Computed values

[PBEsol] Cd3Se4Sn in No. 123, neutral Sn_Cd (site 2 of 2), 32-atom simulation cell, with respect to the elemental phases: formation energy = 0.10 eV
[LDA] BiInNa2Se4 in No. 10, neutral V_Na (site 2 of 2), 32-atom simulation cell, with respect to the elemental phases (remark: doubtful: it includes the strain energy of another functional's geometry): formation energy = 2.89 eV
[r²SCAN+D3(BJ)] ordered SnS0.75SeTe0.25 in No. 6, neutral V_S (site 3 of 3), 24-atom simulation cell, with respect to the elemental phases: formation energy = 1.88 eV
[PBEsol] Al3CuNiPdZr3 in No. 174, neutral Ni_Zr, 27-atom simulation cell, with respect to the elemental phases: formation energy = 1.94 eV
[HSE06] CoGa2Al6 in P31m, neutral Ga vacancy, 54-atom cell, from the pure elements (remark: doubtful: it includes the strain energy of another functional's geometry): formation energy = 1.66 eV
[r2SCAN] ordered Sn0.2Ge0.6Si0.2 in No. 44, neutral Si_Ge (site 3 of 6), 30-atom simulation cell, with respect to the elemental phases: formation energy = 0.13 eV
[r2SCAN] C7Hf4NZr4 in No. 8, neutral V_Hf (site 3 of 4), 48-atom simulation cell, with respect to the elemental phases: formation energy = 9.96 eV
[r2SCAN] Mg4O8SiTi in No. 12, neutral V_Mg (6-fold site), 28-atom simulation cell, with respect to the elemental phases: formation energy = 9.05 eV
[PET-OMat-S (machine-learned potential)] Ca2Pt4AgGa3 in P-4m2, neutral Pt vacancy (site 3 of 3), 40-atom cell, from the pure elements: formation energy = 1.17 eV
[HSE06] GeHfO8Sn2 in No. 115, neutral V_O (next to 1 Hf and 2 Sn), 24-atom simulation cell, with respect to the elemental phases: formation energy = 4.27 eV
[LAK] AlV3Zr2 in No. 166, neutral v_Al, 24-atom simulation cell, with respect to the elemental phases (remark: doubtful: it includes the strain energy of another functional's geometry): formation energy = 3.84 eV
[r2SCAN] Mg5Ni in No. 189, neutral V_Mg (next to 10 Mg and 2 Ni), Ni-rich environment, 36 atoms per supercell: formation energy = 0.75 eV
[HSE06] Mo3Si4Zr2 in No. 14, neutral V_Mo (14-fold site), 36-atom simulation cell, with respect to the elemental phases (remark: doubtful: it includes the strain energy of another functional's geometry): formation energy = 1.92 eV
[PBEsol] CGe2Si3 in No. 8, neutral V_Si (site 3 of 3), 36-atom simulation cell, with respect to the elemental phases: formation energy = 2.90 eV
[PBEsol] ordered Mg0.5Cd0.5Se0.75Te0.25 in No. 8, neutral V_Se (next to 1 Cd and 3 Mg), 32-atom simulation cell, with respect to the elemental phases: formation energy = 3.46 eV
[vdW-DF3-opt1] Ca3YPt4 in I4/mmm, neutral Pt vacancy, 32-atom cell, from the pure elements (remark: doubtful: it includes the strain energy of another functional's geometry): formation energy = 1.64 eV
[MACE-MPA-0+D3(BJ) (machine-learned potential)] ordered Hf0.75Zr0.25S0.5Se1.5, neutral V_Hf (site 1 of 3) in a sheet, 36-atom simulation cell, with respect to the elemental phases (remark: doubtful: the cell, or its vacuum, may be too small for this result): formation energy = 6.66 eV
[r2SCAN] IrPdSnZn in No. 119, neutral V_Sn, 32-atom simulation cell, with respect to the elemental phases: formation energy = 1.28 eV
[PET-OMat-S (machine-learned potential)] Cu2MoTi5 in No. 139, neutral V_Mo, 32-atom simulation cell, with respect to the elemental phases: formation energy = 2.50 eV
[r2SCAN] TiAuIn2 in P4/mmm, neutral In-on-Au antisite, 32-atom cell, from the pure elements: formation energy = 0.58 eV
[PET-OMAD-S (machine-learned potential)] ordered TiW0.5Mo0.5S4 in No. 44, neutral V_S (site 1 of 4), 24-atom simulation cell, with respect to the elemental phases (remark: doubtful: it includes the strain energy of another functional's geometry): formation energy = 3.45 eV
[LDA] ordered Hg0.5Zn0.5Se0.25Te0.75 in No. 6, neutral V_Hg (site 4 of 4), 32-atom simulation cell, with respect to the elemental phases (remark: doubtful: it includes the strain energy of another functional's geometry): formation energy = 1.68 eV
[PBEsol] BeO (beryllium oxide) in No. 176, neutral Be_i, Be-rich environment, 36 atoms per supercell: formation energy = 2.52 eV
[PBEsol] La2Cu3Si in P63/mmc, neutral Cu vacancy, 36-atom cell, from the pure elements: formation energy = 0.82 eV
[PBEsol] LaCu4Ga6 in P-6m2, neutral La-on-Cu antisite (8-fold site), 33-atom cell, from the pure elements: formation energy = 2.14 eV
[HSE06] TlPdF3 in Pm-3m, neutral F vacancy, 40-atom cell, from the pure elements (remark: doubtful: it includes the strain energy of another functional's geometry): formation energy = 1.55 eV
[HSE06] In2SSc2 in No. 166, neutral O_i, 35-atom simulation cell, with respect to the elemental phases (remark: doubtful: it includes the strain energy of another functional's geometry): formation energy = -3.74 eV
[PBEsol] Sr8AuAs5 in I-4, neutral Au-on-As antisite (site 1 of 2), 28-atom cell, from the pure elements (remark: doubtful): formation energy = 1.90 eV
[HSE06] CSnTi3 in No. 63, neutral V_Sn, 30-atom simulation cell, with respect to the elemental phases (remark: doubtful: it includes the strain energy of another functional's geometry): formation energy = 3.30 eV
[WC] F6GaNaSn in No. 149, neutral F_i, 27-atom simulation cell, with respect to the elemental phases (remark: doubtful: it includes the strain energy of another functional's geometry): formation energy = -0.81 eV
[PBEsol] GdOSi in No. 12, neutral Gd_i, 24-atom simulation cell, with respect to the elemental phases: formation energy = 3.60 eV
[PBEsol] ordered Ge0.75Si0.25 in No. 11, neutral V_Si, biaxially strained by +2% in the (001) plane ({10-10} in parent hexagonal indices), supercell of 32 atoms, Ge-rich limit (remark: doubtful: a label or description may not fit the structure that was computed): formation energy = 2.63 eV